Q: What does PBEsol on r²SCAN+rVV10 geometries give for a P-3m1 hexagonal La2O3 (0001) film, free-standing, 4 cation layers (2×2 slab with H2O adsorbed on both sides, 1 per 53 Å² on each, indexed to a 3.9 × 3.9 × 6.1 Å cell) (remark: not checked against measurements; it may have no barrier to the lower form; only metastable)?
A: The energy referenced to the bulk hexagonal (P-3m1) phase and gaseous H2O at 0 K is 223.2 meV per cation.